a free-standing (111) film of 4 cation layers cut from cubic (fluorite, Fm-3m) CeO2, bare | one-shot HSE06 on r2SCAN+rVV10 orbitals and geometries (remark: not checked against measurements; one-shot gaps come out too wide in this compound; the k-mesh can miss a band edge) | electron affinity (from the bulk band edge, mean of both faces): 2.76 eV
free-standing ($\bar{1}$01) slab of monoclinic (P21/c) Hf$_{0.5}$Zr$_{0.5}$O$_2$ with 10 cation layers, alternating Hf and Zr planes, bare surfaces | one-shot HSE06 on r2SCAN+rVV10 orbitals and geometries (remark: not checked against measurements; the k-mesh can miss a band edge) | electron affinity (from the bulk band edge, mean of both faces): 2.17 eV
free-standing (110) film of 3 cation layers cut from zinc blende (F-43m) GaN, orientation given in the axes of a 4.5 × 4.5 × 4.5 Å cell, both faces clean | r2SCAN+rVV10 (remark: not checked against measurements; the k-mesh can miss a band edge) | electron affinity (from the bulk band edge, mean of both faces): 3.89 eV
freestanding (101)-oriented rutile TiO$_2$ (P42/mnm) film 6 cation layers thick, 2×1 supercell, 5 HF adsorbed on each surface per 50 Å² cell | r2SCAN+rVV10 (remark: not checked against measurements; some molecules are loosely bound and turn easily; sensitive to the arrangement of H; the k-mesh can miss a band edge) | electron affinity (from the bulk band edge, mean of both faces): 5.41 eV
free-standing cubic (P$\bar{4}$3m) HfO$_2$(111) slab with 3 cation layers, clean slab with symmetry constraints | r2SCAN+rVV10 (remark: not checked against measurements; keeps its phase only while its symmetry is held; the k-mesh can miss a band edge) | electron affinity (from the bulk band edge, face with the higher vacuum level): 2.83 eV | electron affinity (from the bulk band edge, face with the lower vacuum level): 2.80 eV
a free-standing (100) film of 8 cation layers cut from tetragonal (P42/nmc) ZrO2, indexed on a 3.6 × 3.6 × 5.2 Å cell, with 3 HCl taken up on each face per 37 Å² cell | r2SCAN+rVV10 (remark: not checked against measurements; some molecules are loosely bound and turn easily; sensitive to the arrangement of H; the k-mesh can miss a band edge) | electron affinity (from the bulk band edge, mean of both faces): 3.98 eV
freestanding (101)-oriented rutile GeO$_2$ (P42/mnm) film 4 cation layers thick, no adsorbates | r2SCAN+rVV10 (remark: not checked against measurements; the k-mesh can miss a band edge) | electron affinity (from the bulk band edge, mean of both faces): 5.29 eV
free-standing β-Ga$_2$O$_3$ (001) slab (C2/m phase) with 6 cation layers, Miller indices referred to a 12.2 × 3.0 × 5.8 Å cell, under +2% biaxial strain, clean surfaces | one-shot HSE06 on r2SCAN+rVV10 orbitals and geometries (remark: not checked against measurements; the k-mesh can miss a band edge) | electron affinity (from the bulk band edge, mean of both faces): 6.33 eV
free-standing (01-11) film of 6 cation layers cut from hexagonal (P-3m1) La2O3, planes indexed in a 3.9 Å × 3.9 Å × 6.1 Å cell, no surface passivation, after in-plane cell relaxation, using pre-relaxation areas | r2SCAN+rVV10 (remark: not checked against measurements; the k-mesh can miss a band edge) | electron affinity (from the bulk band edge, mean of both faces): 1.08 eV
free-standing rock-salt (Fm-3m) MgO(210) slab with 16 cation layers, no adsorbates | one-shot HSE06 on r2SCAN+rVV10 orbitals and geometries (remark: not checked against measurements; the k-mesh can miss a band edge) | electron affinity (from the bulk band edge, mean of both faces): -0.21 eV
a free-standing (0001) film of 3 cation layers cut from wurtzite (P63mc) AlN, 2×2 cell, with 3 × (OH⁻ added on the positive face and H⁺ added on the negative face) per 33 Å² cell | HSE06 on r2SCAN+rVV10 geometries (remark: not checked against measurements; sensitive to the arrangement of H; the k-mesh can miss a band edge) | electron affinity (from the bulk band edge, polarization's positive face): 0.31 eV | electron affinity (from the bulk band edge, polarization's negative face): -0.54 eV